* NbRu3Al2 (space group P4/mmm), Zn substituting for Al, 1 in 8: r²SCAN+D3(BJ) average DOS within approximately ±0.4 eV of the Fermi level 0.445 states/eV per atom
* Ca3ZrTa3N8 (space group R-3m): GGA-PBEsol average DOS within approximately ±0.4 eV of the Fermi level 0.145 states/eV per atom
* (110)-oriented Ti3MoCu2 surface (space group P4/mmm), film thickness 6.7 Å: GGA-PBEsol average DOS within approximately ±0.2 eV of the Fermi level 1.296 states/eV per atom
* Y2RhSi2, thin film exposing the (100) face, ≈13-Å-thick layer with the outermost Y substituted by Sc, indices in the ordered crystal's lattice basis: GGA-PBEsol mean nearest-neighbor separation 2.624 Å, vertical height h between the lowest and highest atoms 11.76 Å, distance from a substituted site to the nearest host atom in the film 2.786 Å
* Ti5MnRh4 (space group P4/mmm), (110) surface, 4.2 Å film: HSE vacuum work function 4.18 eV
* (001)-oriented NaCdAs surface (space group Pnma), film thickness 16.0 Å: r²SCAN computed E_gap 0.22 eV
* Sr2Ag5Al3 (space group C222), Cd_Ag (site 4 of 4), 1 out of 15: mBEEF average DOS within approximately ±0.4 eV of the Fermi level 0.332 states/eV per atom
* CdBi2 (space group I4122), Ga_Cd, 1 out of 8: GGA-PBEsol energy of substitution 0.06 eV